First-principles data

At the r2SCAN+rVV10 level, CaCuGaSr (R3m, #160) shows a volume per atom of 30.3 Å³ per atom.